Simulation summary

[PBEsol+D3(BJ)] monoclinic Rb₃NaAuICl₂ [Pm, monoclinic]: average electron effective mass = 0.63 mₑ
[rev-vdW-DF2] 2H-SnS2 [P-3m1], at 4.5 GPa: theoretical smallest direct gap = 1.377 eV [measured: SnS2 (CdI2 type, P-3m1) at ambient pressure: smallest direct gap 2.88 eV (single crystal, forbidden direct transitions, optical absorption)]
[GGA-PBEsol] tetragonal GaAl₄N₅ [I4̄, tetragonal]: Debye temperature (elastic) = 823.0 K
[r²SCAN] hexagonal Ti₄C₂SnP [P6̄m2, hexagonal]: ρ(300 K) = 19.9 μΩ·cm
[r²SCAN+rVV10] tetragonal Ni₂CuGa [P4/mmm, tetragonal], on the lattice of Pt2CuGa (remark: doubtful): avg. Fermi velocity v_F = 3.291 10⁵ m/s
[PET-OMat-S (machine-learned potential)] Ag2CaSiSSe3 [Cm]: G_VRH = 9.98 GPa, Young's modulus (Voigt–Reuss–Hill average) = 27.72 GPa, polycrystalline Poisson's ratio ν (Hill average) = 0.388, polycrystalline longitudinal sound velocity = 3.528 km/s, v_t (polycrystal) = 1.508 km/s, Debye temperature (elastic) = 171.0 K
[r²SCAN] TaW2MoSi8 [Cmmm]: ρ(300 K) = 25.7 μΩ·cm
[HSE06] monoclinic Cs₄SiGeS₆ [Cm, monoclinic]: volume = 35.0 Å3/atom